{"compound": "tetragonal Fr3YF6 (francium yttrium fluoride)", "space_group": "I4/m", "method": "DFT-HSE06", "calculated energy band gap [eV]": 7.47}
{"compound": "hexagonal nickel monoaluminide", "space_group": "P6/mmm", "method": "SCAN", "calculated energy band gap [eV]": 0.00, "observed": "NiAl (CsCl structure, Pm-3m): band gap 0 eV (metallic, no gap)"}
{"compound": "triclinic MgCaLi2Br4Cl2", "space_group": "P1", "system": "+1% uniaxial deformation along [010]", "method": "M11", "calculated energy band gap [eV]": 10.64}
{"compound": "monoclinic strontium carbodiimide", "space_group": "C2/m", "method": "DFT-HSE06", "calculated energy band gap [eV]": 4.34}